Simulation summary

Within RPBE//r2SCAN+rVV10, the reaction BH3(g) → BH2* + H* (dissociative adsorption; BH2 goes to the Si rest atom and H to the Si adatom) at an adatom and the nearest rest atom (bare Si and bare Si) on clean adatom-covered Si(111)-(2×2) surface (slab model with a 1.54 nm² lateral cell) (remark: not checked against measurements) is found to have a pre-reaction adsorption energy, negative when bound of -1.21 eV and a reaction energy from separated reactants to product of -1.23 eV.
Within ωB97M-V//r2SCAN+rVV10, the reaction O-BCl2* + H → O-BCl* + HCl (ligand's removal by a hydrogen atom; following O-H* + BCl3 → O-BCl2* + HCl; the grafted B is bonded to one O of the surface) on α-cristobalite SiO2(101) with 4.9 single Si-OH groups per nm² (slab model with a 1.63 nm² lateral cell) (remark: not checked against measurements) is found to have a pre-reaction adsorption energy, negative when bound of 0.02 eV, an energy change on going from the separated reactants to the separated products of 0.79 eV, a reaction energy to the adsorbed product state, referenced to the separated reactants, before desorption of 0.47 eV and a desorption energy E_des (gaseous product) of 0.32 eV.